Calculated properties

adsorption structure of CF on bare, non-hydroxylated α-Al2O3(0001), undissociated, 0.73 molecules/nm² / r2SCAN+rVV10 (remark: at best metastable, as a reacted form is lower in r2SCAN+rVV10) / shortest bond from adsorbate C to surface Al 1.91 Å / shortest bond from adsorbate C to surface O 1.48 Å / maximum change in C–F bond length upon adsorption 0.062 Å
the aqueous oxidation of the Ge-Si bond of Ge(SiH3)(OH)2-SiH3 (a cluster model of SiGe) by H2O2 with HCl, 3 further explicit waters, etchant at 1 mol/L, its parts already together, multistep oxidation / ωB97M-V/C-PCM//B3LYP-D4 (remark: this method missed its lab check; the change with temperature is unreliable; ωB97M-V's barriers for Ge and SiGe are far above those from measured etch rates) / decadic logarithm of the Eyring–Polanyi rate per bond in s⁻¹ at 80 °C with the pre-formed etchant complex at 1 mol dm⁻³ 0.1
hydrogen interstitial near the heterointerface of an amorphous Al2O3 film on amorphous InGaZnO4, 5.2 Å from interface 2 in a-Al2O3, bonded to 1 O for q = +1 and to 3 Al for q = -1 / HSE06 (remark: one site in one model) / total spin magnetization in charge state 0 1 μ_B / intrinsic atomic orbital charge, H atom, q = 0 0.09 e / Hirshfeld spin moment of the H atom carrying the most spin, charge state 0 0.52 μ_B
Al(C2H5)I2* → Al(C2H5)I* + I* step on the Al-terminated γ-TiAl(110) slab / RPBE//rev-vdW-DF2 / energy barrier for the surface reaction from the adsorbed initial state 0.04 eV / transition-state energy relative to the gas-phase reactant -0.94 eV
wurtzite polymorph of AlN with 4.17 vacancies per 100 cation sites charge-balanced by 4.17 vacancies per 100 N sites, Al46N46 periodic cell, no epitaxial constraint, relaxed lattice / r2SCAN+rVV10 / piezoelectrically stiffened longitudinal sound velocity along the c axis 10.35 km s⁻¹
aqueous cleavage of the Si-O bond of SiH-O at a corner of the cage Si4O6, whose other corners bear H (a cluster model of hydrogen silsesquioxane) by acid hydrolysis with H3O⁺, 3 additional explicit H₂O, etchant at 1 mol L⁻¹, associative reaction path / r2SCAN-D4/SMD//B3LYP-D4 (remark: this method missed its lab check; probably too high, as the hydronium must stay beside the bond) / Gibbs free energy barrier at 25 °C (largest rise from the reactants or any preceding minimum) 62.0 kJ/mol / log10 k (Eyring, per bond, k in s⁻¹, 25 °C, 1 M etchant) 1.9
Ru (0001), bare, reaction Ru(EtCp)2 → C14H17Ru* + H* (by C-H scission; Ru(EtCp)2 = bis(ethylcyclopentadienyl)ruthenium) at a full inhibitor layer of pivalic acid (bound by tBuCOOH → C5H9O2* + ½ H2; 3.8 per nm²), less one molecule per cell,, surface cell area 1.57 nm² / r2SCAN+rVV10 (remark: an unconfirmed saddle; the inhibitors move aside, over an unknown barrier) / QTAIM charge of the reacting Ru atom at the transition state 0.12 e / QTAIM charge of the reacting C atom at the transition state -0.18 e / QTAIM charge of the reacting H atom at the transition state -0.09 e
pre-reaction complex of the gas-phase ligand exchange MoO2F2 + AlH(CH3)2 → MoH(O)2F + Al(CH3)2F, total electron spin 0 / ωB97X-D3(BJ) / ΔS(298 K, 1 bar) relative to separated reactants -171.7 J/(mol K) / r_Mo–Al (extra reactant–reactant bond) 2.82 Å / Mayer bond order of the additional Mo–Al bond between the two reactants 0.22 / r_O–Al (extra reactant–reactant bond) 1.83 Å / Mayer bond order of the additional O–Al bond between the two reactants 0.68 / Hirshfeld fragment charge (first reactant) -0.10 e